orthorhombic HfSnSi<sub>2</sub>O<sub>8</sub> (space group Immm) by LDA (remark: doubtful: it includes the strain energy of another functional's geometry) → E<sub>mix</sub> (ref. SnSiO<sub>4</sub> and HfSiO<sub>4</sub>, both Cmmm) 9.896 meV per atom